formula  space group  system  method  remark  result
A15 Ti₃Sb  -  -  WC  -  density of states within about 0.2 eV of the Fermi level 1.710 states/eV per atom
hexagonal molybdenum phosphide  -  -  PBEsol  -  density of states within about 0.2 eV of the Fermi level 0.388 states/eV per atom; mean Fermi velocity 6.245 10⁵ m/s
CaSnBi₂  P4/mmm  -  AM05  -  density of states within about 0.2 eV of the Fermi level 0.536 states/eV per atom
Cu3Au-type PtNi₃  -  at 4 GPa  PBE  -  density of states within about 0.2 eV of the Fermi level 1.558 states/eV per atom; spin polarisation near the Fermi level -68.41 %; largest spin moment on one atom 0.716 μB
SnGe  R-3m  -1.5% biaxial strain in the (0001) plane  LDA  doubtful: the k-mesh, or the interpolation on it, may be too coarse  density of states within about 0.2 eV of the Fermi level 0.050 states/eV per atom
MgZrInC  P-6m2  -  LAK  -  density of states within about 0.2 eV of the Fermi level 0.281 states/eV per atom
SiC  P-6m2  -  PW91  -  density of states within about 0.2 eV of the Fermi level 0.295 states/eV per atom; mean Fermi velocity 10.71 10⁵ m/s; energy relative to the P63mc structure 1338 meV/atom
TaNbCo₆  P4/mmm  applied [110]–[001] shear of +1.5%  PBE  doubtful: the differences between the cells may be largely numerical noise or rounding  density of states within about 0.2 eV of the Fermi level 1.026 states/eV per atom